Simulation summary

## S1 Se1 Te2 Zn4 (Cm), -3% uniaxial strain along [010]
Stillinger-Weber (force field) results
remark: without LO-TO splitting
top optical phonon: 415 cm⁻¹

## In2 N4 Sc1 Y1 (R-3m)
PET-OMat-S+D3(BJ) (machine-learned potential) results
elastic constant C44: 75.07 GPa
Poisson's ratio (Hill average): 0.274
longitudinal speed of sound in a polycrystal: 6.565 km/s
transverse speed of sound in a polycrystal: 3.665 km/s
elastic Debye temperature: 520.3 K

## Cu2GaAlSe2S2 (P1)
HSE06 results
mean distance from S to its 4 nearest neighbours: 2.305 Å

## BaSr2Tl3S3Cl3 (Cm)
rVV10 results
longitudinal speed of sound in a polycrystal: 2.865 km/s
transverse speed of sound in a polycrystal: 1.505 km/s
elastic Debye temperature: 158.3 K